First-principles data

polar orthorhombic (Pca21) ZrO2 with La on 6.25% of the cation sites and Nb on 6.25% of the cation sites, (001) film at 0% biaxial strain, one quasi-random Zr28La2Nb2O64 cell, lowest unconstrained path found for polarization reversal in 32 formula units / r2SCAN (remark: not checked against measurements) / activation barrier for ferroelectric switching: 15.8 meV per formula unit
wurtzite AlN with Be on 8.33% of the cation sites and Hf on 8.33% of the cation sites, stress-free, one quasi-random Al40Be4Hf4N48 cell, uniform polarization reversal through the layered hexagonal structure / PBEsol (remark: not checked against measurements) / activation barrier for ferroelectric switching: 143.2 meV per formula unit / ΔE between final and initial polarization states, E_final − E_initial, with dopants kept on their original sites: -5.3 meV per formula unit / spontaneous polarization P_s (half the switched charge along c): 125.7 μC/cm2
polar orthorhombic (Pca21) Hf0.5Zr0.5O2 with Sc on 12.5% of the cation sites and compensating vacancies on 3.12% of the O sites, (001) film at 0% biaxial strain, one quasi-random Hf14Zr14Sc4O62 cell, uniform polarization reversal with the polar and spacer layers swapping roles / HSE06 on r2SCAN+rVV10 geometries (remark: not checked against measurements) / activation barrier for ferroelectric switching: 37.3 meV per formula unit
wurtzite AlN with 25% Be and 25% Si on the cation sublattice, unstressed, one Al24Be12Si12N48 SQS, +P to −P along the lowest unconstrained path located, 48 f.u. switched / r2SCAN (remark: not checked against measurements) / activation barrier for ferroelectric switching: 83.5 meV per formula unit
wurtzite AlN with 8.33% Sr and 8.33% Hf on the cation sublattice, zero external stress, single Al40Sr4Hf4N48 SQS cell, concerted ferroelectric switching via layered hexagonal geometry / r2SCAN+rVV10 (remark: not checked against measurements) / activation barrier for ferroelectric switching: 262.5 meV per formula unit / ΔE between final and initial polarization states, E_final − E_initial, with dopants kept on their original sites: 25.5 meV per formula unit / spontaneous polarization P_s (half the switched charge along c): 123.4 μC/cm2
Y/P co-substituted Pca2₁ Hf0.5Zr0.5O2 (Y on 3.12% of cation sites, P on 3.12% of cation sites), unstressed, one Hf15Zr15YPO64 SQS, +P to −P along the lowest unconstrained path located, 32 f.u. switched / HSE06 on r2SCAN+rVV10 geometries (remark: not checked against measurements; its saddle is one of uniform reversal) / activation barrier for ferroelectric switching: 27.7 meV per formula unit
polar Pca2₁ phase of ZrO2 with 6.25 cat.% Sc and Cl on 3.12% of anion sites, unstressed, one Zr30Sc2O62Cl2 SQS, +P to −P along the lowest unconstrained path located, 32 f.u. switched / HSE06 on r2SCAN+rVV10 geometries (remark: not checked against measurements) / activation barrier for ferroelectric switching: 49.4 meV per formula unit
polar orthorhombic (Pca21) HfO2 with Y on 6.25% of the cation sites and compensating vacancies on 1.56% of the O sites, (001) film at +2% biaxial strain, one quasi-random Hf30Y2O63 cell, uniform polarization reversal with the polar and spacer layers swapping roles / PBEsol (remark: not checked against measurements; probably an upper bound) / activation barrier for ferroelectric switching: 17.2 meV per formula unit
wurtzite Al0.75Sc0.25N with 2.08% Zn and 2.08% Zr on the cation sublattice, unstressed, one Al34Sc12ZrZnN48 SQS, +P to −P along the lowest unconstrained path located, 48 f.u. switched / r2SCAN+rVV10 (remark: not checked against measurements) / activation barrier for ferroelectric switching: 73.0 meV per formula unit
wz-Zn0.67Mg0.33O with Sc and compensating vacancies on 8.33% and 4.17% of the cation lattice sites, respectively, unstressed, one Zn26Mg16Sc4O48 SQS, +P to −P along the lowest unconstrained path located, 48 f.u. switched / HSE06 on r2SCAN+rVV10 geometries (remark: not checked against measurements; its saddle is one of uniform reversal) / activation barrier for ferroelectric switching: 16.8 meV per formula unit
wz-AlN with Zr and compensating vacancies on 6.25% and 2.08% of the cation lattice sites, respectively, (0001) thin film, in-plane biaxial strain -2%, one Al44Zr3N48 quasirandom supercell, homogeneous ferroelectric switching along the path through the planar h-BN-like configuration / r2SCAN+rVV10 (remark: not checked against measurements) / activation barrier for ferroelectric switching: 474.2 meV per formula unit / ΔE between final and initial polarization states, E_final − E_initial, with dopants kept on their original sites: 0.2 meV per formula unit / spontaneous polarization P_s (half the switched charge along c): 136.6 μC/cm2
wurtzite AlN with Sr on 4.17% of the cation sites and Si on 4.17% of the cation sites, stress-free, one quasi-random Al44Sr2Si2N48 cell, lowest unconstrained path found for polarization reversal in 48 formula units / HSE06 on r2SCAN+rVV10 geometries (remark: not checked against measurements) / activation barrier for ferroelectric switching: 86.5 meV per formula unit
Y/V co-substituted Pca2₁ HfO2 (Y on 9.38% of cation sites, V on 9.38% of cation sites), σ = 0, one Hf26Y3V3O64 SQS supercell, coherent polarization reversal with polar/spacer layer exchange / r2SCAN+rVV10 (remark: not checked against measurements; another path to the same state is lower) / activation barrier for ferroelectric switching: 49.5 meV per formula unit
polar orthorhombic (Pca21) HfO2 with Al on 6.25% of the cation sites and H on 3.12% of the anion sites, stress-free, one quasi-random Hf30Al2O62H2 cell, uniform polarization reversal with oxygen crossing the cation planes, through Pbcm / HSE06 on r2SCAN+rVV10 geometries (remark: not checked against measurements) / activation barrier for ferroelectric switching: 198.1 meV per formula unit
wurtzite GaN with Ca on 12.5% of the cation sites and Ge on 12.5% of the cation sites, stress-free, one quasi-random Ga36Ca6Ge6N48 cell, uniform polarization reversal through the layered hexagonal structure / r2SCAN (remark: not checked against measurements) / activation barrier for ferroelectric switching: 408.0 meV per formula unit / ΔE between final and initial polarization states, E_final − E_initial, with dopants kept on their original sites: -3.0 meV per formula unit / spontaneous polarization P_s (half the switched charge along c): 127.0 μC/cm2
Sc-doped polar orthorhombic ZrO2 (Pca2₁) with Sc on 12.5% of cation sites and charge-compensating vacancies on 3.12% of O sites, (111) epitaxial film, biaxial strain of 0%, alloy modelled by one Zr28Sc4O62 SQS, spatially uniform switching via a tetragonal structure / r2SCAN (remark: not checked against measurements; the polar phase is strongly distorted) / activation barrier for ferroelectric switching: 12.3 meV per formula unit / ΔE between final and initial polarization states, E_final − E_initial, with dopants kept on their original sites: 5.7 meV per formula unit / spontaneous polarization P_s (half the switched charge along c): 39.0 μC/cm2